Crystal & Space group & Theory & Remark & Energy relative to the composition-weighted average of Cu$_{3}$BiSe$_{4}$ and Au$_{3}$BiSe$_{4}$ in their I$\bar{4}$2m forms [meV/atom] \\
\hline
AuBiCu$_{2}$Se$_{4}$ & I$\bar{4}$2m, #121 & SevenNet-0 (machine-learned potential) & doubtful: the cell and its end members may not have kept one structure & -16.29 \\